First-principles data

Formula & Space group & Case & Functional & Remark & Transition level ε(3+/4+) measured from the VBM [eV] & Transition level ε(3+/4+) measured down from the CBM [eV] & Transition level ε(2+/3+) measured from the VBM [eV] & Transition level ε(2+/3+) measured down from the CBM [eV] & Transition level ε(+/2+) measured from the VBM [eV] & Transition level ε(+/2+) measured down from the CBM [eV] \\
\hline
SrAs2O6 & P-31m & C on O's site & r²SCAN with HSE06 band edges & further charges may be stable & 1.24 & 4.36 & 1.56 & 4.03 & 2.59 & 3.00 \\